{"formula": "amorphous In-Ga-Zn oxide (In:Ga:Zn = 1:4:1)", "case": "O atom (bonded to 1 In and 2 Ga at 1.82 to 2.10 Å), defect-free, quenched sample 6", "xc": "r²SCAN", "remark": "such values missed their lab check; a learned potential made the glass", "¹⁷O QCC (C_Q) [MHz]": 5.64, "EFG tensor asymmetry": 0.73}
{"formula": "a-Ga-Zn-O (cation ratio Ga:Zn = 1:1)", "case": "O atom (bonded to 2 Ga and 2 Zn; to 1 Ga and 2 Zn without the defect; 2.74 Å from the defect) at interstitial H (charge -1; as a hydroxyl; nearest metals Ga at 2.4 Å, Zn at 2.5 Å, Zn at 2.5 Å, Ga at 2.8 Å and Ga at 3.0 Å)", "xc": "LAK on r2SCAN geometries", "remark": "such values missed their lab check; a learned potential made the glass; metals trap two of the electrons", "¹⁷O QCC (C_Q) [MHz]": -2.93}
{"formula": "a-In-Zn-O (cation ratio In:Zn = 2:1)", "case": "O atom (bonded to 3 In and 1 Zn; 2.67 Å from the defect) at an O vacancy holding two H (charge +2; as one H on metal and a hydroxyl; the missing O was bonded to 4 In; nearest metals In at 1.9 Å, In at 2.0 Å, In at 2.4 Å, In at 2.6 Å and In at 3.3 Å)", "xc": "r²SCAN", "remark": "such values missed their lab check; a learned potential made the glass; includes a lasting rearrangement of the glass; the sign means little, as η is near 1", "¹⁷O QCC (C_Q) [MHz]": 2.42, "EFG tensor asymmetry": 0.98}
{"formula": "amorphous multicomponent oxide with In, Ga and Zn cations in a mole ratio of 2:1:3", "case": "O atom (bonded to 2 In and 1 Zn at 1.97 to 2.13 Å), quenched structure 6, no defects", "xc": "HSE06 on r2SCAN geometries", "remark": "such values missed their lab check; a learned potential made the glass", "¹⁷O QCC (C_Q) [MHz]": 5.98}
{"formula": "a-In-Ga-O (cation ratio In:Ga = 1:5)", "case": "O atom (bonded to 3 Ga at 1.84 to 1.92 Å), quenched structure 3, no defects", "xc": "HSE06 on r2SCAN geometries", "remark": "such values missed their lab check; a learned potential made the glass", "¹⁷O QCC (C_Q) [MHz]": 7.33}
{"formula": "a-In-Ga-O (cation ratio In:Ga = 1:2)", "case": "O atom (bonded to 1 In and 2 Ga at 1.83 to 2.03 Å), quenched structure 4, no defects", "xc": "HSE06 on r2SCAN geometries", "remark": "such values missed their lab check; a learned potential made the glass", "¹⁷O QCC (C_Q) [MHz]": 5.52}
{"formula": "a-In-Zn-O (cation ratio In:Zn = 1:5)", "case": "O atom (bonded to 1 In and 3 Zn; 3.28 Å from the defect) at interstitial H (charge +1; as a hydroxyl; nearest metals Zn at 2.3 Å, Zn at 2.3 Å, Zn at 2.6 Å, Zn at 2.6 Å and Zn at 2.7 Å)", "xc": "r²SCAN", "remark": "such values missed their lab check; a learned potential made the glass", "¹⁷O QCC (C_Q) [MHz]": -2.92, "EFG tensor asymmetry": 0.08}
{"formula": "amorphous In-Ga oxide (In:Ga = 2:1)", "case": "O atom (bonded to 2 In and 1 Ga; 3.04 Å from the defect) at an O vacancy holding one H (charge -1; as H on metal; the missing O was bonded to 2 In and 2 Ga; nearest metals In at 1.9 Å, Ga at 1.9 Å, Ga at 2.1 Å, In at 2.6 Å and Ga at 3.5 Å)", "xc": "LAK on r2SCAN geometries", "remark": "such values missed their lab check; a learned potential made the glass; metals trap two of the electrons, and in HSE06 such forms are almost never as stable as charge +1", "¹⁷O QCC (C_Q) [MHz]": 4.43}
{"formula": "a-In-Zn-O (cation ratio In:Zn = 1:2)", "case": "O atom (bonded to 4 In at 2.12 to 2.34 Å), quenched structure 4, no defects", "xc": "r²SCAN", "remark": "such values missed their lab check; a learned potential made the glass", "¹⁷O QCC (C_Q) [MHz]": 2.56, "EFG tensor asymmetry": 0.43}
{"formula": "low-density amorphous structure of InGaZnO4 at 4.75 grams per cubic centimetre", "case": "O atom (bonded to 2 In and 1 Ga; 3.06 Å from the defect) at an O vacancy holding one H (charge +1; as H on metal; the missing O was bonded to 2 In and 1 Ga; nearest metals Ga at 1.7 Å, In at 2.2 Å, In at 2.3 Å, Ga at 3.0 Å and Zn at 3.1 Å)", "xc": "LAK on r2SCAN geometries", "remark": "such values missed their lab check; a learned potential made the glass", "¹⁷O QCC (C_Q) [MHz]": 5.00}
{"formula": "amorphous In-Ga-Zn oxide (In:Ga:Zn = 1:1:2)", "case": "O atom (bonded to 1 In, 1 Ga and 1 Zn; 3.09 Å from the defect) at an O vacancy with one H 3.4 Å away (charge -1; as H on metal; the missing O was bonded to 1 Ga and 3 Zn; the metals nearest to the vacant site are Zn at 1.5 Å, Ga at 1.6 Å, Zn at 2.8 Å, Zn at 3.3 Å and Zn at 3.4 Å)", "xc": "LAK on r2SCAN geometries", "remark": "such values missed their lab check; a learned potential made the glass; metals trap two of the electrons, and in HSE06 such forms are almost never as stable as charge +1", "¹⁷O QCC (C_Q) [MHz]": 3.63}
{"formula": "a-Ga-Zn-O (cation ratio Ga:Zn = 2:1)", "case": "O atom (bonded to 2 Ga and 1 Zn; 2.55 Å from the defect) at an O vacancy holding two H (charge 0; as two H on metals; the missing O was bonded to 2 Ga and 1 Zn; nearest metals Ga at 2.0 Å, Zn at 2.0 Å, Ga at 2.3 Å, Ga at 3.2 Å and Ga at 3.2 Å)", "xc": "HSE06 on r2SCAN geometries", "remark": "such values missed their lab check; a learned potential made the glass", "¹⁷O QCC (C_Q) [MHz]": -5.21}
{"formula": "amorphous Ga-Zn oxide (Ga:Zn = 1:5)", "case": "O atom (bonded to 2 Ga and 1 Zn; 3.02 Å from the defect) at an O vacancy holding one H (charge +1; as H on metal; the missing O was bonded to 1 Ga and 2 Zn; nearest metals Ga at 1.7 Å, Zn at 1.9 Å, Zn at 2.1 Å, Ga at 3.2 Å and Zn at 3.2 Å)", "xc": "HSE06 on r2SCAN geometries", "remark": "such values missed their lab check; a learned potential made the glass", "¹⁷O QCC (C_Q) [MHz]": 4.62}
{"formula": "amorphous multicomponent oxide with In, Ga and Zn cations in a mole ratio of 5:1:3", "case": "O atom (bonded to 3 In and 1 Zn; 2.40 Å from the defect) at interstitial H (charge -1; as H on metal; nearest metals In at 1.8 Å, In at 2.0 Å, Zn at 2.5 Å, Zn at 2.7 Å and In at 2.9 Å)", "xc": "HSE06 on r2SCAN geometries", "remark": "such values missed their lab check; a learned potential made the glass; usually not the lowest form at this charge", "¹⁷O QCC (C_Q) [MHz]": -2.73}
{"formula": "amorphous Ga-Zn oxide (Ga:Zn = 5:1)", "case": "O atom (bonded to 3 Ga; 2.92 Å from the defect) at an O vacancy with one H 3.9 Å away (charge +1; as H on metal; the missing O was bonded to 3 Ga; the metals nearest to the vacant site are Ga at 1.8 Å, Ga at 2.1 Å, Ga at 2.4 Å, Ga at 2.9 Å and Ga at 3.2 Å)", "xc": "LAK on r2SCAN geometries", "remark": "such values missed their lab check; a learned potential made the glass", "¹⁷O QCC (C_Q) [MHz]": 6.08}
{"formula": "amorphous multicomponent oxide with In, Ga and Zn cations in a mole ratio of 4:1:1", "case": "O atom (bonded to 4 In; 3.42 Å from the defect) at an O vacancy with one H 3.5 Å away (charge -1; as H on metal; the missing O was bonded to 2 In and 1 Ga; the metals nearest to the vacant site are In at 1.7 Å, In at 1.8 Å, In at 2.1 Å, In at 3.0 Å and In at 3.6 Å)", "xc": "r²SCAN", "remark": "such values missed their lab check; a learned potential made the glass; it may ionize in a larger cell; metals trap two of the electrons, and in HSE06 such forms are almost never as stable as charge +1; the sign means little, as η is near 1", "¹⁷O QCC (C_Q) [MHz]": 2.93, "EFG tensor asymmetry": 0.92}